Within RPBE + harmonic transition-state theory on rescaled r2SCAN geometries and vibrations, S_i diffusion in orthorhombic Ni2Si [Pnma] (direction of minimum diffusion coefficient: [001]) (remark: not checked against measurements; the small cell strains the interstitial, raising its energy; the small cell strains the saddle, raising its energy; an unconverged hop may be higher; most of the impurity would be trapped at vacancies, so a measured diffusivity would be lower) is found to have a common logarithm of the diffusion constant in m² s⁻¹ at 100 °C of -13.1, a common logarithm of the diffusion constant in m² s⁻¹ at 400 °C of -10.4, a common logarithm of the diffusion constant in m² s⁻¹ at 800 °C of -9.2, a diffusion activation energy Q (from the slope of the Arrhenius plot at 400 °C) of 0.44 eV and a log10 D0 (D0 in m²/s, T = 400 °C) of -7.1.
Within TASK, an O vacancy with added NH near the interface of amorphous SiO2 on amorphous InGaZnO4 (model 2) (0.5 Å into the amorphous InGaZnO4 from interface 1) (remark: one site in one model; the glass itself may hold the carrier; the passivant doesn't stay bonded at the defect; includes a wider rearrangement of the stack; an unsure charge correction; the same calculation in HSE06 missed its lab check) is found to have a +6/+5 trap level above the valence band edge of amorphous InGaZnO4 of 0.10 eV and a +5/0 trap level above the valence band edge of amorphous InGaZnO4 of 0.21 eV.
Within DD-PBE0 on HSE06 geometries, a mercury dopant on a magnesium site (Hg_Mg) in rock-salt MgO (charge -1, spin 1/2, about Oh symmetry, nucleus: Mg with 6 O at 1.93 to 2.13 Å, 4.29 Å from the atom with the most spin, mean of 6 alike) is found to have an e²qQ/h for ²⁵Mg of -11.0 MHz and a spin-up minus spin-down electron count in the atom's Voronoi cell of 0.007 electrons.
I_i diffusion in cubic IrAl [Pm-3m] was studied in RPBE on rescaled r2SCAN geometries (remark: not checked against measurements; the real crystal is probably full of vacancies, unlike this ideal one; the small cell strains the interstitial, raising its energy; the small cell strains the saddle, raising its energy), where its 3D migration energy barrier Em without zero-point correction equals 1.12 eV and its activation energy for three-dimensional migration including r2SCAN zero-point energy equals 1.11 eV.
Within r2SCAN ΔSCF on r2SCAN+rVV10 geometries, an F atom (in F3Si; bonded to Si; one of 2 alike) of reacted SiF4 (split into F3Si (on O and Ti) and F (on Ti)) on pristine anatase TiO2(101) (adsorbed at a surface density of 0.86 × 10¹⁴ per cm²) (remark: not checked against measurements; other products may be lower) is found to have an EB(F 1s) − EB(F 1s, F bonded to Si in SiF4 gas) of -2.05 eV, a F 1s BE shift, initial-state part (reference: F bonded to Si in gas-phase SiF4) of -0.56 eV and a screening contribution to the F 1s binding energy shift with respect to F bound to Si in gaseous SiF4 of -1.49 eV.
Within HSE06 (relaxed in HSE06), O_i defect in amorphous In-Ga-Zn oxide, cation ratio In:Ga:Zn = 1:1:2 (at a site where it rests at charge 0 as a peroxide ion, with O bonded to Zn at 1.97 Å, In at 2.17 Å, and O bonded to Zn at 2.06 Å, Zn at 2.06 Å, Zn at 2.41 Å) (remark: a learned potential made the glass; not checked against measurements, and a related check on crystals missed; one site in one model) is found to have a transition level ε(0/−) measured down from the CBM of 0.33 eV, a transition level ε(−/2−) measured down from the CBM of 1.32 eV, a transition level ε(0/2−) measured from the VBM of 1.77 eV, a transition level ε(0/−) measured from the VBM of 2.27 eV and a transition level ε(−/2−) measured from the VBM of 1.28 eV.
Within HISS, C on Ga's site with added H near the interface of Al2O3 on cation-terminated In0.5Ga0.5As(001) (2.9 Å into the In0.5Ga0.5As from interface 1, the upper cation-terminated (001) face of In0.5Ga0.5As against Al2O3) (remark: one site in one model; includes a wider rearrangement of the stack; not checked against measurements) is found to have an energy released on binding a free H atom, with the defect in charge state +1 both before and after of 2.86 eV.
Within r2SCAN molecular dynamics, one impact of a neutral 25 eV Cl atom on bare amorphous InGaZnO4 (incident along the normal, on a line that passes 0.86 Å from O 2.0 Å below the top and 1.02 Å from Zn 2.0 Å below the top, slab at 0 K, depths below the host's highest atom, negative above it) (remark: one trajectory, not a mean; a learned potential made the glass) is found to have a nearest-neighbor distance of the projectile at t = 0.8 fs of 3.84 Å, a nearest-neighbor distance of the projectile at t = 6.1 fs of 3.23 Å, a nearest-neighbor distance of the projectile at t = 11.5 fs of 2.63 Å, a nearest-neighbor distance of the projectile at t = 16.8 fs of 2.06 Å, a nearest-neighbor distance of the projectile at t = 22.5 fs of 1.59 Å and a nearest-neighbor distance of the projectile at t = 25.6 fs of 1.45 Å.
Within DD-r2SCAN, the carbon-calcium pair (C_Al–Ca_Al) in sapphire (Al2O3) (ground-state configuration in each charge state) (remark: not checked against measurements) is found to have a trace of the relaxation volume tensor for q = -2, EF at the VBM of 16.8 Å³, a relaxation volume (charge state -2, electron reservoir at the CBM) of 0.7 Å³, a biaxial strain coefficient of the formation energy ((001) plane, tensile strain positive) in charge state -2, Fermi energy at the valence-band maximum of -748 meV/%, a lowest slope of formation energy vs. tensile strain among defect orientations, uniaxial stress along [100], charge -2, Fermi level at the valence band maximum of -376 meV/% and a max ∂E_form/∂ε for [100] uniaxial stress, tension positive, maximum taken over orientations, charge state q = -2, εF = VBM of -180 meV/%.
Within HSE06 on r2SCAN geometries, a Ga atom (bonded to 5 O; 2.69 Å from the defect) at an O vacancy (charge +2; the missing O was bonded to 2 Ga; nearest metals Ga at 2.2 Å, Ga at 2.7 Å, Ga at 2.9 Å, In at 3.4 Å and In at 3.5 Å) in amorphous indium-gallium oxide (1:2 In:Ga) (remark: such values missed their lab check; a learned potential made the glass) is found to have a ⁷¹Ga QCC (C_Q) of 20.2 MHz.
Within ωB97M-V//ωB97X-D3(BJ), the gas-phase dissociation YCp2Br⁺ → YCpBr + Cp⁺ (remark: not checked against measurements) is found to have a dissociation energy at 0 K of 4.75 eV.
Within rev-vdW-DF2, CH3CH(CH3)OH adsorbed on Ir(111) precovered with 7.8 CO per nm² (1.03 nm² cell) (remark: the layer rearranges into a higher form than its reference, and a lower one may exist) is found to have a shortest adsorbate-to-substrate O–Ir bond distance of 2.31 Å, a longest C-C bond length in the adsorbate of 1.52 Å and a C–O bond length in the adsorbate of 1.48 Å.
Within HSE, Mn on Hf's site in HfZrO4 [Pc] (polar orthorhombic phase, Hf and Zr in alternate (001) planes, charge +1, spin 2, about C1 symmetry, nucleus: Zr with 7 O at 2.02 to 2.33 Å, 3.28 Å from the atom with the most spin) (remark: hardly checked against measurements for such a metal; a state with opposed spins is lower; the ground state is unsure; the isotropic part is numerically unsure by about 3 MHz; the isotropic part lacks core polarization) is found to have a smallest-magnitude principal value of the ⁹¹Zr hyperfine tensor of -2.92 MHz, a zirconium-91 principal hyperfine coupling (intermediate in magnitude) of -3.08 MHz and a largest-magnitude principal value of the ⁹¹Zr hyperfine tensor of -4.26 MHz.
Within r²SCAN, an O atom (bonded to 3 In and 1 Zn; to 4 In and 1 Zn without the defect; 3.41 Å from the defect) at interstitial H (charge -1; as a hydroxyl; nearest metals In at 2.6 Å, In at 2.7 Å, In at 2.7 Å, In at 3.0 Å and In at 3.1 Å) in amorphous indium-zinc oxide (5:1 In:Zn) (remark: not checked against measurements; a learned potential made the glass; it may ionize in a larger cell; metals trap two of the electrons, and in HSE06 such forms are almost never as stable as charge +1; includes a lasting rearrangement of the glass; without the cell's charged background, about 0.2 eV higher per unit of positive charge; with the core hole its sign may differ) is found to have an O 1s binding energy shift without final-state effects, relative to the O average in the defect-free film of 0.09 eV and an initial-state O 1s core-level binding energy shift relative to the same atom in the defect-free structure of -0.18 eV.
A selenium dopant on an oxygen site (Se_O) in orthorhombic HfO2 [Pca2_1] (site 4a, first shell 3 × Hf and 1 × O at 2.21 Å on average, μi = μi(elemental)) was studied in HSE (remark: not checked against measurements), where its formation energy at the VBM for charge state +4 equals -0.15 eV.
Within r2SCAN+rVV10, individual Na atom on a free-standing 1H-MoSe2 membrane with a hole of one Mo atom and the six Se atoms bonded to it (at the site of strongest binding) is found to have a distance from the sheet's mid-plane of 1.67 Å, a Bader charge of Na of 0.86 e, a Hirshfeld spin moment of Na of 0.01 μ_B, a net spin magnetization of 1 μ_B, a closest Na–Se distance of 3.23 Å and a closest Na–Mo distance of 3.60 Å.
cubic SrTiO3 (Pm-3m) with Ta/(Ta+Ti) = 6.25% (1.0×10²¹ cm⁻³) (periodic dopants in charge state q = 0, undoped lattice parameters from r2SCAN, w/o SOC) was studied in r²SCAN (remark: not checked against measurements; forms that distort the whole host were lower), where its Fermi velocity relative to that of the undoped band, corrected for supercell zone folding equals 1.01, its fraction of spectral weight remaining in the unfolded band at the Fermi surface (FS) equals 99 %, its fraction of the band's weight on tantalum at the Fermi surface equals 2.7 % and its percentage contribution of the replaced atom to the undoped band at the Fermi level equals 6.1 %.
Within PBE0-D3(BJ)/SMD//B3LYP-D4, the aqueous cleavage of the Hf-O bond of Hf(OH)F2-OHf(OH)3 (a cluster model of HfO2) by HF with H3O⁺ (3 further explicit waters, etchant at 1 mol/L, its parts already together, a path on which the metal first binds the new group) (remark: this method missed its lab check; includes the metal's uptake of water; the metal may hold too few waters; forms with a further bridge, which can be much lower, were left out) is found to have a ΔG of the reactant complex vs. separated reactants (25 °C) of -138.6 kJ/mol, a G_rel of the 1st intermediate (intact bond, new metal-bound group other than H2O, T = 25 °C, referenced to separated reactants) of -167.5 kJ/mol, a Gibbs free energy change from the isolated reactants to the second transition state (involving 2 H transfers) at 25 °C of -128.7 kJ/mol, a ΔG of the second intermediate vs. separated reactants (bond intact, new ligand other than H2O on the metal, 25 °C) of -176.9 kJ/mol, a Gibbs free energy change from the isolated reactants to transition state 3 (hafnium–oxygen bond scission) at 25 °C of -113.7 kJ/mol and a free energy of the product complex with respect to the isolated reactants at 25 °C of -161.8 kJ/mol.
A Hf atom (bonded to 4 O, and to Mo of the surface) of intact adsorbed Hf(OEt)4 on clean Mo(110) (adsorbed at a surface density of 0.65 × 10¹⁴ per cm²) was studied in PBEsol ΔSCF on r2SCAN+rVV10 geometries (remark: its lab check passed, but had no case like this; its calibration, in a metal, may not carry over; less sure for a transition metal in a compound), where its Hf 4f7/2 binding energy (referenced to the Fermi level, calibrated to one measured line) equals 15.00 eV.
Within r²SCAN, the boron-nitrogen pair (B_Ga–N_i) in alpha-GaN (charge +1, Cs symmetry, local vibrational mode: the 8th highest of 8, in a phonon gap) is found to have a modal KE fraction (N neighbour, 1.61 Å from defect B) of 0.04, a modal KE fraction (N neighbour, 1.65 Å from defect B) of 0.02 and a polar angle θ of the displacement relative to c (defect N) of 87 degrees.
A free-standing wire, 0.79 nm across and running along [110], of tetragonal Al3Zr [I4/mmm] (D023, Al12Zr4 per 16-atom repeat, 300 K, conduction along the wire) was studied in PBEsol + non-self-consistent spin-orbit coupling on rescaled r2SCAN geometries (remark: not checked against measurements; very sensitive to the Fermi level; run without spin, though it may be magnetic), where its ballistic conductance equals 2.50 G₀, its ballistic conductance normalised to cross-sectional area equals 0.399 ×10¹⁵ S/m², its Sharvin conductance per unit area relative to the bulk value equals 0.920 and its σ/σ_bulk (same constant τ) equals 0.353.
A Cl atom (in AlCl2; bonded to Al, and to Zr of the surface; accepting an H bond from O) of the adsorbed product of the step O-H* + AlCl3 → O-AlCl2* + HCl on hydroxylated monoclinic ZrO2(001) surface (7.5 bridging OH/nm²) (adsorbed at a surface density of 0.93 × 10¹⁴ per cm²) was studied in PBEsol ΔSCF on r2SCAN+rVV10 geometries (remark: its lab check passed, but had no case like this; the product may have lower forms), where its Cl 2p3/2 BE (vs. E_vac of the adsorbate-free surface, one-point calibration to experiment) equals 203.60 eV.
Vacancy-mediated antimony diffusion in trigonal V2N [P-31m] (replacing vanadium, with a vanadium-site vacancy as its partner) was studied in PBEsol on r2SCAN geometries (remark: not checked against measurements; activation energies built on it missed their lab check), where its migration barrier Em (∥ [001]) equals 4.27 eV, its upper bound on the migration barrier for three-dimensional diffusion equals 4.33 eV and its maximum saddle-point energy of the dopant-moving jumps, with the lowest dopant–vacancy pair as zero equals 4.27 eV.
Within DFT-LDA, wurtzite AlN with Mg on 25% of the cation sites and Zr on 25% of the cation sites, with the dopants filling adjacent basal planes in turn (stress-free, Al24Mg12Zr12N48 cell, lowest unconstrained path found for polarization reversal in 48 formula units) (remark: not checked against measurements; its saddle is one of uniform reversal) is found to have a polarisation switching barrier of 32.6 meV per formula unit.
Within rev-vdW-DF2//r2SCAN+rVV10, the etch step (*O)2SiF2 + H(g) → (*O)SiF2• + *OH (H• breaking the Si-O back bond, from the O side) on amorphous SiO2 with 4.1 F per nm² (at a site with one Si that starts bonded to F at 1.56, F at 1.58, O at 1.60 and O at 1.61 Å, whose 1.61 Å bond breaks, 1.45 nm² cell) (remark: not checked against measurements; one patch of a glass that a learned potential made; one site of one small amorphous model; other bonds change too; the surface is metastable, as it has a lower form) is found to have a reaction energy from separated reactants to product of 0.28 eV.
Within binary-encounter-Bethe (BEB) theory on G0W0 levels//ωB97X-D3(BJ), gaseous SePh2 (name: diphenylselenium) (remark: not checked against measurements) is found to have an electron-impact ionization rate constant (Maxwellian EEDF, Te = 2 eV) of 1.5e-15 m³/s, an electron-impact ionization rate constant (Maxwellian EEDF, Te = 3 eV) of 9.9e-15 m³/s, an electron-impact ionization rate constant (Maxwellian EEDF, Te = 5 eV) of 5.4e-14 m³/s and an electron-impact ionization rate constant (Maxwellian EEDF, Te = 10 eV) of 2.5e-13 m³/s.
the reaction TiCpCl* → Ti(Cp)* + Cl* on Si/Ti-terminated C54-TiSi2(131) (axes a < b < c) was studied in harmonic transition-state theory on optB88-vdW//rev-vdW-DF2 (remark: the same calculation in rev-vdW-DF2 missed its lab check on barriers), where its log10 of the forward rate coefficient in s⁻¹ at 200 °C equals 1.2, its log10 of the forward rate coefficient in s⁻¹ at 300 °C equals 3.3, its log10 of the forward rate coefficient in s⁻¹ at 400 °C equals 4.8 and its log10 of the reverse rate coefficient in s⁻¹ per surface site at 300 °C, for unit coverages of the reacting species equals 9.3.
Within rev-vdW-DF2, the reaction Ta((CH3)3CN)(N(CH3)2)2(NH2)* → Ta((CH3)3CN)(HN(CH3)2)(N(CH3)2)(NH)* on N-terminated ε-TaN(10-11) (remark: this method puts whole depositions too far uphill) is found to have a ΔEr (each adsorbed species calculated separately) of 0.08 eV.
non-polar orthorhombic (Pbcn) HfO2 with Be on 3.12% of the cation sites and compensating vacancies on 1.56% of the O sites (clamped to the polar phase's (111) plane at +2% biaxial strain, in its own lowest orientation, one quasi-random Hf31BeO63 cell) was studied in r2SCAN+rVV10 (remark: not checked against measurements), where its minimum pseudocubic lattice parameter equals 5.000 Å, its middle pseudocubic lattice parameter equals 5.166 Å and its pseudocubic long-axis length equals 5.526 Å.
Within LAK on r2SCAN+rVV10 geometries, 2H-WSe2 (P63/mmc) with a substitutional Tc_W density of 6.7×10²⁰ cm⁻³ (4.17% of the W sublattice) (bulk, neutral dopants in a periodic supercell, pristine r2SCAN+rVV10 lattice constants, C2v site symmetry, SOC neglected) (remark: not checked against measurements; another form is close in energy, and other methods may prefer it) is found to have a doping-induced shift ΔE of the lowest sublevel of the split CB edge for minority-spin electrons of -0.130 eV, a spectral weight, lowest split CBM level (minority spin) of 39 %, a shift of the second-lowest minority-spin CBM-derived level upon doping of 0.018 eV, a spectral weight of the second-lowest CBM-derived level (minority spin) of 43 %, a ΔE on doping of the third-lowest level into which the CB edge splits, minority spin of 0.197 eV and a minority-spin spectral weight of the third-lowest split conduction-band-edge level of 10 %.
Within ωB97M-V//ωB97X-D3(BJ), the reaction Cr(CO)4(N2)⁺(g) → Cr(CO)4(g) + N2⁺(g) (remark: not checked against measurements; far from the other functionals; the double hybrid and the other functionals disagree; a ground state's spin is unsure) is found to have a dissociation energy at 0 K of 9.83 eV.
The etch step *Sr + *OH + HF(g) + HF(g) → *Sr-F + HF(g) + H2O(g) (HF turning OH into H2O, with a second HF as the proton's relay, with its F going to Sr) on hydroxylated tetragonal SrTiO3(001), SrO termination, with 3.3 and 3.3 nm⁻² of two-Sr-bridging and lattice OH, respectively (1.21 nm² supercell) was studied in RPBE//r2SCAN+rVV10 (remark: not checked against measurements; other bonds change too; the surface is metastable, as it has a lower form), where its energy of reaction between the separated reactants and the separated products equals -0.40 eV and its ΔE_rxn (separated reactants → adsorbed products, before desorption) equals -2.12 eV.